Hg3Al2S2Br4 (P-1) by r2SCAN+rVV10 => net magnetic moment μ 0.0 μB per atom
LiBiSeBr2 (Cmc21) by r2SCAN+D4 => density 5.80 g/cm^3
Pt4PaTh2 (P-1, no. 2) by r2SCAN => net magnetic moment μ 0.0 μB per atom
CaO (P63/mmc) by HSE06 => calculated E_g 5.1 eV [measured: CaO (Fm-3m): band gap = 7.0 eV]